At the r2SCAN level, Au substituting for Mg in Mg2Ag5Cu in Pbam (1 in 8) shows a lattice constant a of 5.768 Å, a lattice constant b of 11.40 Å, a lattice constant c of 4.066 Å, a mean distance from the doped site to its 12 nearest neighbours of 2.875 Å and a change in volume per atom of -0.107 %. According to HSE06, the (100) facet of orthorhombic titanium monotelluride in Pnma (d_slab = 10.1 Å) has a calculated band gap of 0.00 eV.